{"compound": "H-covered GaN(0001)-2×2 with N adatoms", "system": "reaction CH3(g) + H* → CH4(g) (abstraction by a radical) at a surface N adatom, 1.05 nm² cell", "method": "r²SCAN+rVV10", "remark": "an electron probably moves on adsorption; the surface has already gained unpaired spins", "zero-point energy correction to the activation energy from the adsorbed state [eV]": -0.15, "ΔE_ZPE of adsorption, prior to reaction [eV]": 0.12}
{"compound": "beta-Ga2O3", "system": "oxygen-sulfur pair (O_{i}–S_{O}), 0 charge state, on the oxygen site with 3 gallium neighbors between 1.84 and 1.94 Å", "method": "r²SCAN", "Bader atomic charge at a single O site (distance to defect centre: 3.0 Å) [e]": -1.31, "Bader atomic charge at a single Ga site (distance to defect centre: 3.1 Å) [e]": 2.00, "Bader atomic charge at a single O site (distance to defect centre: 3.2 Å) [e]": -1.30, "average net Bader charge of 2 oxygen atoms at a distance of 3.6 Å from the defect centre [e]": -1.30}
{"compound": "solid Zn2(C10H24N3O)2(Et)2 (C10H24N3O has SMILES CN(C)CC([O-])(CN(C)C)CN(C)C)", "system": "molecular solid crystallizing in P-1, primitive cell containing 1 formula unit", "method": "rev-vdW-DF2", "crystal density [g/cm3]": 1.301, "wavenumber of the lowest-lying optical phonon at the Brillouin zone center [cm-1]": 43}
{"compound": "cluster of 4 Ru atoms on a WSe2 monolayer", "system": "before reaction with the surface", "method": "rev-vdW-DF2", "remark": "the same calculation in r2SCAN+rVV10 missed its lab check", "energy of the heaped or upright form less the flat-lying form [eV]": -0.69}
{"compound": "gaseous ZrH2⁺", "system": "doublet, cation of: zirconium dihydride", "method": "ωB97X-D3(BJ)", "ω_1 (harmonic, 3 modes in ascending order) [cm-1]": 628, "ω_2 (harmonic, 3 modes in ascending order) [cm-1]": 1815, "ω_3 (harmonic, 3 modes in ascending order) [cm-1]": 1849}
{"compound": "clean Si0.75Ge0.25(001)-(2×1) with ain-plane = a_Si (ε = −1.0%)", "system": "reaction B (adatom) + Si (top layer) → B (top layer) + Si (adatom) (an adatom's exchange into the top layer), 2.36 nm² slab cell", "method": "transition-state theory on RPBE//r²SCAN+rVV10", "remark": "not checked against measurements; one random arrangement of the alloy", "decadic logarithm of the kinetic constant for passing over the barrier, k in s⁻¹, at 400 °C": 6.8, "decadic logarithm of the kinetic constant for passing over the barrier, k in s⁻¹, at 600 °C": 8.3, "decadic logarithm of the kinetic constant for passing over the barrier, k in s⁻¹, at 800 °C": 9.2, "decadic logarithm of the kinetic constant for passing over the barrier, k in s⁻¹, at 1000 °C": 9.8}
{"compound": "amorphous In-Ga-Zn-O (In:Ga:Zn = 5:1:3)", "system": "Ga atom (neighbours O at 1.83, 1.83, 1.84 and 1.86 Å; nearest metal Zn at 3.20 Å), defect-free, melt-quenched sample 2", "method": "HSE06 ΔSCF on r²SCAN geometries", "remark": "not checked against measurements; a learned potential made the glass", "Ga 2p core-level shift (CLS) from the mean Ga binding energy in the pristine film [eV]": -0.53}
{"compound": "the reaction Mo(cyclo[CCHCHCHCHCH])* → Mo* + cyclo[CCHCHCHCHCH]* on Si-terminated hexagonal MoSi2(10-11)", "method": "harmonic transition-state theory on rev-vdW-DF2", "remark": "this method missed its lab check on barriers; the saddle has no imaginary mode on a rigid slab", "log₁₀ of the forward rate constant kf (s⁻¹) at 200 °C": -5.7, "log₁₀ of the forward rate constant kf (s⁻¹) at 300 °C": -2.2, "log₁₀ of the forward rate constant kf (s⁻¹) at 400 °C": 0.2, "common logarithm of the rate constant of the back reaction in s⁻¹ per site, at 300 °C and unit coverages": 8.2}
{"compound": "V_O defect in the interface region of a-SiO2 on a-InGaZnO4", "system": "site in the amorphous SiO2 film, 3.2 Å off interface 1, CN = 2 (Si), electron chemical potential at the a-InGaZnO4 VBM, with respect to O2 molecules", "method": "HISS", "remark": "one site in one model; not checked against measurements", "defect formation energy in charge state +1 [eV]": 4.11, "defect formation energy in charge state 0 [eV]": 5.70}
{"compound": "α-cristobalite SiO2(101) with 4.9 Q3 silanols (single Si-OH) per nm²", "system": "reaction O-SiMe2(NMe2)* + H → O-SiMe2* + HNMe2 (ligand's removal by a hydrogen atom; following O-H* + SiMe2(NMe2)2 → O-SiMe2(NMe2)* + HNMe2; the grafted Si is bonded to one O of the surface), 1.63 nm² slab cell", "method": "HSE06-D3(BJ)//r²SCAN+rVV10 with a ωB97M-V cluster correction", "remark": "not checked against measurements", "adsorption energy prior to reaction, negative for binding [eV]": 0.00, "overall reaction energy, from separated reactants to separated products [eV]": 0.54}
{"compound": "amorphous In-Ga-Zn-O (In:Ga:Zn = 3:2:1)", "system": "O atom (bonded to 2 In and 1 Ga; 3.31 Å from the defect) at an O vacancy (charge 0; the missing O was bonded to 3 In and 1 Ga; nearest metals In at 1.4 Å, Ga at 2.1 Å, In at 2.3 Å, In at 2.6 Å and Zn at 3.3 Å)", "method": "r²SCAN", "remark": "not checked against measurements; a learned potential made the glass; it may ionize in a larger cell; with the core hole its sign may differ", "initial-state contribution to the O 1s binding energy shift from the average over O atoms in the defect-free film [eV]": -0.29, "initial-state O 1s core-level binding energy shift relative to the same atom in the defect-free structure [eV]": 0.06}
{"compound": "pristine Mo(110)", "system": "reaction [C2H5O]* + Ru(EtCp)2 → EtCp* + [C2H5O]Ru(EtCp) (Ru(EtCp)2 = bis(ethylcyclopentadienyl)ruthenium) at a full inhibitor layer of ethanol (bound by EtOH → C2H5O* + ½ H2; 5.9 per nm²), surface cell area 1.54 nm², p = 10 Pa", "method": "transition-state theory on optB88-vdW//r²SCAN+rVV10", "remark": "not checked against measurements; a structure isn't fully relaxed; an inhibitor lifts off the surface, over an unknown barrier; from a constrained structure, not a true saddle; with estimated vibrations", "log10 of the forward rate constant from the adsorbed state (s⁻¹) at 250 °C": -38.8}
{"compound": "SiMe3(NMe2) adsorbed on bare α-MoO3(010)", "system": "coverage 0.77 per nm², intact", "method": "r²SCAN+rVV10", "remark": "the gap nearly closes, so it's sensitive to the cell and method; at best metastable, as a reacted form is lower in r2SCAN+rVV10", "nearest nonbonded approach of adsorbate N to surface O [Å]": 2.81, "largest change in Si-N bond length on adsorption [Å]": 0.042, "largest change in Si-C bond length on adsorption [Å]": -0.018}
{"compound": "a 5-atom Rh cluster on Ir(111)", "system": "lowest heaped or upright form", "method": "r²SCAN+rVV10", "shortest Rh-Rh internuclear distance in the cluster [Å]": 2.54, "nearest-neighbor distance to a surface Ir atom [Å]": 2.50, "cluster charge by Bader (QTAIM) partitioning [e]": 0.34, "ms of the cluster (Hirshfeld, net) [Bohr magnetons]": 4.1, "energy to detach the cluster from the support with its shape held frozen (positive if bound) [eV]": 12.06}
{"compound": "pristine Ru(0001)", "system": "(cyclopentadienyl)tris(dimethylamido)hafnium adsorbed on a full inhibitor layer of bis(dimethylamino)dimethylsilane (bound by SiMe2(NMe2)2 → SiC6H17N2* + ½ H2; 1.9 per nm²), less one molecule per cell,, lateral cell area: 1.57 nm²", "method": "transition-state theory on r²SCAN+rVV10", "remark": "not checked against measurements; with estimated vibrations", "Arrhenius E_des for intact molecular desorption at 250 °C [eV]": 1.90, "log₁₀ of the Arrhenius prefactor for desorption of the intact molecule, in s⁻¹, at 250 °C": 23.9, "base-10 logarithm of the rate constant for desorption of the intact molecule in s⁻¹ at 150 °C": 1.2, "base-10 logarithm of the rate constant for desorption of the intact molecule in s⁻¹ at 250 °C": 5.5, "base-10 logarithm of the rate constant for desorption of the intact molecule in s⁻¹ at 350 °C": 8.5}
{"compound": "CCCC* → 2 C2* on Al/Ni-terminated NiAl(110)", "method": "harmonic transition-state theory on r²SCAN+rVV10//rev-vdW-DF2", "remark": "the same calculation in rev-vdW-DF2 missed its lab check on barriers", "log₁₀ of the forward rate constant kf (s⁻¹) at 200 °C": 5.1, "log₁₀ of the forward rate constant kf (s⁻¹) at 300 °C": 6.4, "log₁₀ of the forward rate constant kf (s⁻¹) at 400 °C": 7.3, "common logarithm of the rate constant of the back reaction in s⁻¹ per site, at 300 °C and unit coverages": -0.2}
{"compound": "P-doped m-Hf0.5Zr0.5O2 (space group P21/c), 12.5% P and 3.12% charge-compensating vacancies on the cation sites", "system": "no applied stress, one SQS realization with cell contents Zr14Hf13P4O64", "method": "r²SCAN", "mean static dielectric constant at fixed strain": 20.0, "smallest principal static relative permittivity, strain-clamped": 16.9, "intermediate principal clamped static permittivity ε^S": 18.8, "highest principal component of the static clamped-strain permittivity": 24.2}
{"compound": "gas-phase reaction MgCp(NMe2) → MgCp + NMe2", "method": "r²SCAN-D4//PBE0-D3(BJ)", "remark": "not checked against measurements", "bond dissociation energy at 298 K (as an enthalpy) [kJ mol⁻¹]": 253.6}
{"compound": "bare Mo(110) versus amorphous HfO2 with 6.7 F per nm²", "system": "initial uptake of MoF6 with no inhibitor, precursor at 10 Pa", "method": "transition-state theory on optB88-vdW//r²SCAN+rVV10 (no better than guessing on published processes)", "remark": "r2SCAN+rVV10 missed its lab check on sticking probabilities; first steps on ideal surfaces, not a film's selectivity; one patch of a glass that a learned potential made; the limits are for a further step that takes 1 s or no time; the slab has a lower form; this approach missed its lab check on selectivity; uptake on Mo(110) may be too high", "lower limit of log10 of the uptake rate on Mo(110) over that on fluorinated HfO2 (400 °C)": 0.0, "lower limit of log10 of the uptake rate on Mo(110) over that on fluorinated HfO2 (550 °C)": 0.0, "upper limit of log10 of the uptake rate on Mo(110) over that on fluorinated HfO2 (400 °C)": 1.7, "upper limit of log10 of the uptake rate on Mo(110) over that on fluorinated HfO2 (550 °C)": 4.3}
{"compound": "amorphous InGaZnO4 of low density (5.24 g/cm³)", "system": "O atom (of a hydroxyl; neighbours Ga at 1.86 Å (which has 4 O), Ga at 1.93 Å (4 O); H at 0.997 Å; 1.0 Å from the defect) at interstitial H (charge +1; as a hydroxyl; nearest metals Ga at 2.4 Å, Ga at 2.5 Å, Zn at 2.9 Å, Zn at 3.1 Å and Ga at 3.2 Å)", "method": "HSE06 ΔSCF on r²SCAN geometries", "remark": "a learned potential made the glass; without the cell's charged background, about 0.2 eV higher per unit of positive charge", "O 1s core-level shift (CLS) from the mean O binding energy in the pristine film [eV]": 1.97}
{"compound": "GaN with Si3N4 films on its polar faces", "system": "N atom (bonded to 2 Si at 1.69 Å with an angle of 133°; 1.6 Å into the amorphous Si3N4 from the interface at the N face (000-1) of GaN) in a stack", "method": "HSE06 ΔSCF", "remark": "atoms' shifts narrowly missed their lab check; one small model of the interface; includes this model's interface dipole", "N 1s binding energy shift relative to the average inside the GaN layer [eV]": -1.15}
{"compound": "fcc Al(111)/bcc Ta(110)/fcc Al(111) sandwich with 4 atomic layers of Ta", "system": "bottom-up layer order, 6:5:6 surface meshes in the common cell, largest strain 3.1%, in-plane misorientation of close-packed rows 19° between layers 1 and 2 and 19° between layers 2 and 3, twinned electrodes", "method": "r²SCAN", "remark": "an idealized interface", "interfacial separation between Ta and the underlying Al [Å]": 2.15, "shortest Al–Ta distance across the interface between the lower Al and the Ta layer [Å]": 2.72}
{"compound": "bare Cu(111)", "system": "reaction Si(nPr)(OMe)3 → C6H15O3Si* + H* (by C-H scission; Si(nPr)(OMe)3 = trimethoxy(propyl)silane), 1.48 nm² cell, gas at 10 Pa", "method": "transition-state theory on rev-vdW-DF2//r²SCAN+rVV10", "remark": "this method missed its lab check on sticking probabilities; assumes that the H is carried off; with estimated vibrations", "log10 of the net rate per site in s⁻¹ at 150 °C, ignoring competing reactions": -7.8, "log10 of the net rate per site in s⁻¹ at 250 °C, ignoring competing reactions": -6.8, "log10 of the net rate per site in s⁻¹ at 350 °C, ignoring competing reactions": -6.1, "log10 of the net rate per site in s⁻¹ at 450 °C, ignoring competing reactions": -5.5}
{"compound": "gaseous SeMe(vinyl)", "system": "name: methyl(vinyl)selenium", "method": "binary-encounter-Bethe (BEB) theory on Hartree-Fock orbitals with an ωB97M-V threshold", "remark": "not checked against measurements", "total electron impact ionisation cross-section at 10 eV [Å²]": 0.527, "total electron impact ionisation cross-section at 12 eV [Å²]": 1.14, "total electron impact ionisation cross-section at 15 eV [Å²]": 2.60, "total electron impact ionisation cross-section at 20 eV [Å²]": 5.17, "total electron impact ionisation cross-section at 30 eV [Å²]": 8.81, "total electron impact ionisation cross-section at 50 eV [Å²]": 11.6}
{"compound": "free pair of neutral calcium and thallium atoms", "system": "lowest electronic state found, relative to the separated-atom limit", "method": "scalar-relativistic Hartree-Fock", "remark": "not checked against measurements; lacks spin-orbit coupling, which matters here", "interaction energy ΔE_int at 1.6 Å [eV]": 22.11, "interaction energy ΔE_int at 1.8 Å [eV]": 11.61, "interaction energy ΔE_int at 2 Å [eV]": 6.109, "interaction energy ΔE_int at 2.2 Å [eV]": 3.162, "interaction energy ΔE_int at 2.4 Å [eV]": 1.600, "interaction energy ΔE_int at 2.6 Å [eV]": 0.820}
{"compound": "the aqueous equilibrium [Co(H2O)6]²⁺ + H3SiO4⁻ ⇌ [Co(H3SiO4)(H2O)5]⁺ + H2O", "system": "ligand, in any protonation state: silicate", "method": "ωB97M-V/SMD//B3LYP-D4 with 12 explicit outer waters", "remark": "this method missed its lab check; the method's mean absolute error on like measurements is 1.8 log units", "log10 of the stability constant at 25 °C": 3.5, "standard-state reaction Gibbs free energy (25 °C) [kJ mol⁻¹]": -20.1}
{"compound": "pristine W(110)", "system": "reaction Mo(NMe2)4 → C8H23MoN4* + H* (by C-H scission; Mo(NMe2)4 = tetrakis(dimethylamido)molybdenum) at a full inhibitor layer of acetic acid (bound by AcOH → C2H3O2* + ½ H2; 7.4 per nm²), less one molecule per cell,, surface cell area 1.48 nm², p = 10 Pa", "method": "transition-state theory on r²SCAN+rVV10", "remark": "not checked against measurements; a product has no bond to the surface, and might desorb; an unconfirmed saddle; the inhibitors move aside, over an unknown barrier; with estimated vibrations", "log10 of the reverse rate constant in s⁻¹ at 250 °C": -2.0}
{"compound": "sublimation 1/2 In2(C6H14NO)2(Me)4(s) → InC8H20NO(g) (C6H14NO has SMILES CNCC(C)(C)C[O-])", "system": "P21/c molecular solid, 2 f.u. in each primitive cell, hypothetical packing borrowed from the analogous aluminum compound", "method": "r²SCAN+rVV10//rev-vdW-DF2", "remark": "the same calculation in rev-vdW-DF2 missed its lab check on differences between like compounds", "magnitude of the static lattice energy (vibrations neglected) [kJ mol⁻¹]": 146.9, "enthalpy of sublimation at 298 K, estimated as the static sublimation energy minus 2RT [kJ mol⁻¹]": 141.9}
{"compound": "4H-SiC(0001), with one H on each top Si atom", "system": "N atom (in N2, which has no bond to the surface; bonded to N; accepting an H bond from O; one of 2 alike) of reacted N2O (split into N2 (with no bond to the surface) and OH (with H from the slab, on Si)), coverage 1.02 per nm²", "method": "HSE06 ΔSCF on r²SCAN+rVV10 geometries", "remark": "other products may be lower; less sure, as electrons probably drifted into a level that the hole pulls down; a charge-transfer final state, so the main line may lie higher", "N 1s binding energy (referenced to the vacuum level of the adsorbate-free surface, calibrated to one measured line) [eV]": 407.89}
{"compound": "the gas-phase dissociative ionization e⁻ + LaMe2 → LaMe⁺ + CH3 + 2 e⁻", "method": "B2GP-PLYP-D3(BJ)//ωB97X-D3(BJ)", "remark": "not checked against measurements", "thermodynamic threshold (T = 0 K) [eV]": 7.95}
{"compound": "amorphous Si3N4 with 4.3×10¹⁴ cm⁻² NH2 and 4.3×10¹⁴ cm⁻² NH", "system": "reaction Mo(CO)6 → MoC6O6(NH2)* (in which the surface's Si-N bond parts, with what it took from the surface in brackets) at a full inhibitor layer of acetylacetone (enol) (bound by Hacac + NH2* → C5H7O2* + NH3; 3.4 per nm²), less one molecule per cell,, lateral cell area: 1.16 nm²", "method": "ωB97M-V//r²SCAN+rVV10", "remark": "not checked against measurements; its edge-sharing tetrahedra may be unusually reactive; one patch of a glass that a learned potential made; the slab has a lower form", "ΔE, separated reactants → adsorbed products [eV]": 0.16}
{"compound": "reaction IrCp(CO)2* → Ir(CO)2* + (Cp)* on Al/Ir-terminated IrAl(110)", "method": "RPBE//rev-vdW-DF2", "remark": "this method puts whole depositions too far uphill", "ΔE_rxn (species adsorbed separately) [eV]": -0.08}